| compound | symmetry | system | functional | result |
|---|---|---|---|---|
| Ba3CaBi2O9 | P-3m1 | - | HSE06 with spin–orbit coupling | Seebeck coefficient Sa of the undoped material at 900 K -616 μV/K; Seebeck coefficient Sc of the undoped material at 900 K -607 μV/K |
| Li3Co2Fe2O8 | P-1 | - | r2SCAN+U | electron effective mass at 19° from the normal to the ac plane 9.0 m_0; effective mass mn* for electrons 3° away from [10−1] 19 m_0 |
| Ba6AuBi2I3 | C2/m | - | r2SCAN+rVV10 | Vzz(Au) 46.3 ×10²¹ V/m²; EFG asymmetry (Au) 0.13; Au quadrupolar coupling magnitude 613 MHz; highest Au NQR frequency 307 MHz |
| monoclinic HfO2 | P21/c | native O interstitial, in the growth that favours it most | r2SCAN with HSE06 band edges | formation energy in the +2 charge state with the Fermi level at the valence band maximum 1.15 eV; formation energy in the +1 charge state with the Fermi level at the valence band maximum 1.83 eV |
| ordered Sr0.5Ca0.5Pt | P-6m2 | - | r2SCAN | Vzz(Pt) -37.9 ×10²¹ V/m²; EFG asymmetry (Pt) 0.00 |
| La6Ru2Au | C2/m | - | r2SCAN | Au quadrupolar coupling magnitude 284 MHz; highest Au NQR frequency 146 MHz |
| Rb3YNp2S6 | C2/m | - | r2SCAN+rVV10 | calculated Eg (with SOC) 0.43 eV |
| C10H9AuBrNS | P-1 | Au-197 Moessbauer spectrometry | r2SCAN+rVV10 | Au Mössbauer ΔEQ -6.67 mm/s; Vzz(Au) -62.9 ×10²¹ V/m²; EFG asymmetry (Au) 0.05 |